DFT results

compound	system	theory	remark	result
α-cristobalite SiO2(101) with 4.9 single silanols per nm²	reaction O-AlMe2* + OH → O-AlMe(OH)* + Me (ligand's substitution by a radical; following O-H* + AlMe3 → O-AlMe2* + CH4; the grafted Al is bonded to one O and one OH of the surface), 1.63 nm² cell	rev-vdW-DF2//r2SCAN+rVV10	not checked against measurements; an electron probably moves on adsorption; the surface has already gained unpaired spins	ΔE_ads of the pre-reaction complex (negative when bound) -2.37 eV
gas-phase reaction In(OMe)3 + NH3 → In(NH2)(OMe)2 + MeOH	-	ωB97M-V//PBE0-D3(BJ) in PySCF	not checked against measurements; the saddle lies below the separated products; the reactants first form a complex; the barrier from the reactants' complex may be much higher	enthalpy of activation, ΔH‡, at T = 298 K for a single step, with separated reactants as the zero of enthalpy -43.8 kJ/mol
GaAs (F-43m) with a substitutional silicon concentration of 1.4×10²¹ cm⁻³ (6.25% of the gallium sublattice)	non-SOC calculation, ordered array of neutral impurities, host at its undoped r2SCAN lattice constants	LAK on r2SCAN geometries	the same calculation in HSE06 missed its lab check	calculated Δ(EC − EV) of the pristine host with the same density n of jellium-compensated electrons -0.011 eV
Cl at the Σ3 (111)[1-10] symmetric tilt grain boundary in bcc Mo	substituting for Mo, 1.45 solute atoms per nm²	r2SCAN + Landauer transport	this method missed its lab check on pure metals' clean boundaries; may not be converged	increase in resistance-area product over the clean boundary 0.086 fΩ m²; areal resistance 0.873 fΩ m²; average electron reflection coefficient 51.4 %; Landauer conductance per unit area 0.5889 ×10¹⁵ S/m²
second intermediate (Int2) for HF₂⁻ attack on VO(OH)₂-OVO(OH)₂ (a cluster representing V₂O₅) leading to V–O bond rupture in water	3 further explicit waters, etchant at 1 mol/L, a path on which the metal first binds the new group; at this point: with the bond whole and a new group other than water on the metal	B3LYP-D4/C-PCM	-	distance between the central V and the leaving O 1.984 angstrom
O vacancy in the interfacial region of orthorhombic Hf₀.₅Zr₀.₅O₂(100) on amorphous Al₂O₃	0.0 Å into the amorphous Al2O3 from interface 1, at a site bonded to 2 Al + 1 Hf + 1 Zr, Fermi level at the VBM of orthorhombic Hf0.5Zr0.5O2, against O2 molecules	HISS	one site in one model; not checked against measurements	formation energy (q = +1) 1.49 eV; formation energy (q = 0) 6.73 eV; formation energy (q = -1) 12.73 eV; formation energy (q = -2) 19.30 eV
gas-phase reaction InCl3(NCMe) → InCl3 + MeCN	NCMe: acetonitrile	PBE0-D3(BJ)	-	initial-state In-N bond length for the ligand that is lost 2.289 angstrom; total WMBO to the leaving ligand 0.36; relaxed force constant of the dissociating bond 77 N/m; net Bader charge on the leaving group in the reactant 0.10 e; vertical electronic dissociation energy (unrelaxed fragments) 104 kJ/mol
bare ruthenium(0001)	NH3 adsorbed on a full inhibitor layer of acetic acid (bound by AcOH → C2H3O2* + ½ H2; 7.6 per nm²), 1.57 nm² supercell, gas pressure 10 Pa	transition-state theory on r2SCAN+rVV10	this method missed its lab check on layers' densities and losses; includes a rearrangement of the surface	log10 θ_mol,eq (fractional, non-reactive) at 250 °C -8.2